1. MgCd2Se3 (P1, #1), N-for-Se substitution (N_Se) (site 1 of 6), site fraction 1/12: GAM (remark: doubtful: it includes the strain energy of another functional's geometry) substitution energy 3.89 eV
2. AgCu2Al4 (I4mm, #107), Mn-for-Cu substitution (Mn_Cu) (next to 8 Al and 4 Cu), site fraction 1/10: DFT-r2SCAN substitution energy -0.06 eV
3. Ag2HgSnTe4 (I-42m), Cd substituting for Hg, 1 in 4: DFT (LDA) (remark: doubtful: it includes the strain energy of another functional's geometry) substitution energy -0.37 eV
4. HgCdSTe (R3m, #160), N-for-S substitution (N_S), site fraction 1/7: DFT-r2SCAN substitution energy 3.58 eV